DFT-r2SCAN predicts that YFeRh2B2 [P6/mmm] has a calculated band gap Eg of 0.00 eV.

DFT-r2SCAN gives MnCrS2 [R-3m] an average volume per atom of 16.7 Å³ per atom.

PBE+U predicts that Mg₃Ni₄O₈ [R3̄m, No. 166] has an average volume per atom of 10.0 Å³ per atom.

DFT-PBE gives SrAuSi [P6̄m2, No. 187] an enthalpy of formation of -0.64 eV atom⁻¹.

In the lab, SiC (α, P63mc) shows a band gap of 3.1 eV (300 K). DFT-HSE06 gives SiC [Pbam] a calculated band gap Eg of 3.33 eV.

r2SCAN+rVV10 predicts that CuFeO(OH)₂F [Cc, No. 9] has an average volume per atom of 8.4 Å³ per atom.

DFT-r2SCAN predicts that PdXe2F2 [I4/mmm] has a max. atomic moment of 0.07 Bohr magnetons, a volume magnetization μ0M of 0.01 T, a magnitude of the spin polarization at the Fermi level of 72 % and a ferromagnetic stabilization energy relative to the lowest competing magnetic order of 6 meV per magnetic atom.

a learned potential, which relaxed it where DFT didn't gives GdO₃H₄Cl [P2₁/m, No. 11] a MLIP equilibrium volume V0 of 11.39 Å³ per atom, a ΔEf (MLIP-only relaxation) of -1.858 eV atom⁻¹ and an energy above hull (E_hull) from relaxation with only a machine learning interatomic potential of 72 meV atom⁻¹.

r2SCAN+U predicts that Na₂Cr₂TcO₆ [Cm, No. 8] has an enthalpy of formation of -2.12 eV atom⁻¹.

DFT-r2SCAN gives Ta₂Nb₄OsAu₂ [I4/mmm, No. 139] an average volume per atom of 17.5 Å³ per atom.

DFT-r2SCAN predicts that Ta₂MoC₃ [P3̄m1, No. 164] has a C-p PDOS at EF of 0.073 per eV per atom of any kind.

HSE06+D3 gives BaGeOTeS [P2₁2₁2₁, No. 19] an enthalpy of formation of -1.61 eV atom⁻¹.

r2SCAN+D4 predicts that SiH2(NH2)I [C2/m] has an enthalpy of formation of -0.35 eV atom⁻¹.

DFT-PBE predicts that La3Cr2N6 [I4/mmm] (no spin) has an enthalpy of formation of -1.01 eV atom⁻¹.

DFT-r2SCAN gives AgAu2In2 [P-3m1] a calculated band gap Eg of 0.00 eV.

DFT-PBEsol predicts that LiNi2H2 [P-3m1] has an enthalpy of formation of -0.23 eV atom⁻¹.